Crystal; Symmetry; Theory; Fermi velocity [10⁵ m/s]
hexagonal Ti₃Al (trititanium aluminide); P6₃/mmc; r2SCAN; 2.53
cubic GaNi₂Ti₃; Fd3̄m; r2SCAN; 1.46
Ti3Sn; Cmcm; r2SCAN; 2.00
tetragonal Pd₅Zr₄Sb₅; I4̄; r2SCAN; 3.07
Ni3Sn-type Ni₃Zr; -; r2SCAN; 2.66
tetragonal Ru₄ThB₄; I4₁/acd; r2SCAN; 2.71
tetragonal BiIr₂Y₅; I4/mcm; r2SCAN; 2.36